First-principles data

[PBEsol ΔSCF on r2SCAN+rVV10 geometries] pristine p(2×2)-reconstructed Si(100) with buckled dimers, surface Si atom (bonded to 3 Si, and to Cl of the adsorbate; 0.3 Å below the adsorbate-free surface's top heavy atom) beside the adsorbed product of the step HfCl4 → HfCl3* + Cl*, at a coverage of 0.85/nm² (remark: its lab check passed, but had no case like this; the product may have lower forms): Si 2p3/2 XPS binding energy referred to the vacuum level of the surface before adsorption and calibrated to a single measured peak = 105.21 eV, binding energy offset of the silicon 2p3/2 photoemission peak from the substrate's own peak = 0.87 eV
[r2SCAN ΔSCF on r2SCAN+rVV10 geometries] dried a-SiO2 with strained, exposed Si atoms and 1.4 free OH groups per nm², surface Si atom (bonded to 3 O, and to O of the adsorbate; 1.3 Å below the adsorbate-free surface's top heavy atom) beside reacted CO2 (inserted into a surface Si-O bond), at a coverage of 0.69/nm² (remark: its lab check passed, but had no case like this; one small patch, and a learned potential made the glass; the surface is metastable, as it has a lower form; other products may be lower): Si 2p3/2 XPS binding energy referred to the vacuum level of the surface before adsorption and calibrated to a single measured peak = 108.73 eV, binding energy offset of the silicon 2p3/2 photoemission peak from the substrate's own peak = -0.08 eV, initial-state part of BE(Si 2p3/2) − BE(substrate Si 2p3/2) = -0.32 eV, final-state (screening) contribution to the Si 2p3/2 binding energy shift from the substrate line = 0.24 eV
[RPBE ΔSCF on r2SCAN+rVV10 geometries] (111)-oriented CoSi2 with a bare surface ending in the atomic planes Si, Co, Si, surface Si atom (bonded to 3 Co and 3 Si, and to O of the adsorbate; 0.1 Å below the adsorbate-free surface's top heavy atom) beside intact adsorbed HCOOH, at a coverage of 0.91/nm² (remark: its lab check passed, but had no case like this; at best metastable, as a reacted form is lower): Si 2p3/2 binding energy (referenced to the Fermi level, calibrated to one measured line) = 99.78 eV, binding energy offset of the silicon 2p3/2 photoemission peak from the substrate's own peak = 0.28 eV
[RPBE ΔSCF on r2SCAN+rVV10 geometries] adsorbate-free Ir (111) facet, Si atom (in SiH; bonded to H, and to 3 Ir of the surface) of the adsorbed product of the step SiH2Cl* → SiH2* + Cl* (earlier: SiH2Cl2 dissociates at its bond to Cl), at a coverage of 0.98/nm² (remark: its lab check passed, but had no case like this; one H had left the Si atom beforehand, which the equation doesn't show; the product may have lower forms): Si 2p3/2 binding energy (referenced to the Fermi level, calibrated to one measured line) = 99.55 eV
[PBEsol ΔSCF on r2SCAN+rVV10 geometries] hydroxylated α-Al2O3(0001) slab carrying 15.3 bridging OH groups per square nanometer of surface, Si atom (in C2H7OSi; bonded to O and 2 C, and to O of the surface) of the adsorbed product of the step O-SiMe2(NMe2)* + H2O → O-SiMe2(OH)* + HNMe2 (earlier: SiMe2(NMe2)2 binds at O-H and loses NMe2 as HNMe2), at a coverage of 0.73/nm² (remark: its lab check passed, but had no case like this; the product may have lower forms): Si 2p3/2 XPS binding energy referred to the vacuum level of the surface before adsorption and calibrated to a single measured peak = 105.36 eV
[PBEsol ΔSCF on r2SCAN+rVV10 geometries] pristine TiN(100), Si atom (bonded to 2 H, and to Ti of the surface) of intact adsorbed SiH2I2, at a coverage of 0.86/nm² (remark: its lab check passed, but had no case like this; partly dissociated, with a bond stretched by over 18%): Si 2p3/2 binding energy (referenced to the Fermi level, calibrated to one measured line) = 99.77 eV
[RPBE ΔSCF on r2SCAN+rVV10 geometries] gaseous bis(diethylamino)silane (SiH2(NEt2)2), Si atom (bonded to 2 H and 2 N), isolated-molecule calculation: Si 2p3/2 core-electron binding energy (CEBE) relative to vacuum after calibration to a single measured line = 106.02 eV, Si 2p3/2 core-level shift with respect to Si bound to 4 H atoms in gaseous SiH4 = -1.08 eV
[RPBE ΔSCF on r2SCAN+rVV10 geometries] gaseous silicon tetraiodide (SiI4), Si atom (bonded to 4 I), isolated-molecule calculation: Si 2p3/2 core-electron binding energy (CEBE) relative to vacuum after calibration to a single measured line = 108.51 eV, Si 2p3/2 core-level shift with respect to Si bound to 4 H atoms in gaseous SiH4 = 1.41 eV
[PBEsol ΔSCF on r2SCAN+rVV10 geometries] bare, unpassivated amorphous InGaZnO4, Si atom (bonded to 4 O, and to O of the surface) of intact adsorbed Si(OEt)4, at a coverage of 0.86/nm² (remark: its lab check passed, but had no case like this; one small patch, and a learned potential made the glass; at best metastable, as a reacted form is lower): Si 2p3/2 XPS binding energy referred to the vacuum level of the surface before adsorption and calibrated to a single measured peak = 107.93 eV
[PBEsol ΔSCF on r2SCAN+rVV10 geometries] gaseous trichloro(methyl)silane (SiMeCl3), Si atom (bonded to C and 3 Cl), isolated-molecule calculation: Si 2p3/2 core-electron binding energy (CEBE) relative to vacuum after calibration to a single measured line = 109.01 eV, Si 2p3/2 core-level shift with respect to Si bound to 4 H atoms in gaseous SiH4 = 1.91 eV
[r2SCAN ΔSCF on r2SCAN+rVV10 geometries] clean NiSi(010) (Pnma setting, b the shortest axis), surface Si atom (bonded to 4 Ni and Si, and to Cl and Mo of the adsorbate; level with the adsorbate-free surface's top heavy atom) beside intact adsorbed MoCl5, at a coverage of 0.89/nm² (remark: its lab check passed, but had no case like this; the thin slab distorts; the surface is metastable, as it has a lower form; partly dissociated, with a bond stretched by over 18%; at best metastable, as a reacted form is lower): Si 2p3/2 binding energy (referenced to the Fermi level, calibrated to one measured line) = 100.04 eV, binding energy offset of the silicon 2p3/2 photoemission peak from the substrate's own peak = 0.47 eV, initial-state part of BE(Si 2p3/2) − BE(substrate Si 2p3/2) = 0.38 eV, final-state (screening) contribution to the Si 2p3/2 binding energy shift from the substrate line = 0.09 eV
[RPBE ΔSCF on r2SCAN+rVV10 geometries] adsorbate-free Mo (110) facet, Si atom (in C4H12NSi; bonded to N and 2 C, and to 2 Mo of the surface) of reacted SiMe3(NMe2) (split into C4H12NSi (on Mo) and CH3 (on Mo)), at a coverage of 0.89/nm² (remark: its lab check passed, but had no case like this; other products may be lower): Si 2p3/2 binding energy (referenced to the Fermi level, calibrated to one measured line) = 100.31 eV
[RPBE ΔSCF on r2SCAN+rVV10 geometries] clean C54 TiSi2(001) surface, surface Si atom (bonded to 2 Si and 4 Ti, and to Zr of the adsorbate; 0.1 Å below the adsorbate-free surface's top heavy atom; one of 2 alike) beside intact adsorbed ZrCl4, at a coverage of 0.64/nm² (remark: its lab check passed, but had no case like this; the thin slab distorts; the surface is metastable, as it has a lower form; partly dissociated, with a bond stretched by over 18%): Si 2p3/2 binding energy (referenced to the Fermi level, calibrated to one measured line) = 99.00 eV, binding energy offset of the silicon 2p3/2 photoemission peak from the substrate's own peak = -0.08 eV
[RPBE ΔSCF on r2SCAN+rVV10 geometries] adsorbate-free Ru (0001) facet, Si atom (bonded to H and 3 N) of intact adsorbed SiH(NMe2)3, at a coverage of 0.99/nm² (remark: its lab check passed, but had no case like this; at best metastable, as a reacted form is lower): Si 2p3/2 binding energy (referenced to the Fermi level, calibrated to one measured line) = 102.08 eV
[RPBE ΔSCF on r2SCAN+rVV10 geometries] pristine RuAl(110), Si atom (bonded to 4 O, and to Ru of the surface) of intact adsorbed Si(OEt)4, at a coverage of 1.00/nm² (remark: its lab check passed, but had no case like this; at best metastable, as a reacted form is lower): Si 2p3/2 binding energy (referenced to the Fermi level, calibrated to one measured line) = 101.23 eV
[PBEsol ΔSCF on r2SCAN+rVV10 geometries] monoclinic ZrO2(-111) hydroxylated to 4.5 bridged OH groups/nm², Si atom (in Cl3Si; bonded to 3 Cl, and to O of the surface) of the adsorbed product of the step O-H* + SiCl4 → O-SiCl3* + HCl, at a coverage of 0.75/nm² (remark: its lab check passed, but had no case like this; the product may have lower forms): Si 2p3/2 XPS binding energy referred to the vacuum level of the surface before adsorption and calibrated to a single measured peak = 107.78 eV